Computed values

Calculations on TaNI3_ad on N-term. ε-TaN(10-11) with rev-vdW-DF2 (remark: some starts fell apart, so it may be short-lived) yield a ΔΦ (after minus before adsorption) at one adsorbate per 1.12 nm² of 0.41 eV and a highest harmonic vibrational frequency of the adsorbate of 823 cm⁻¹.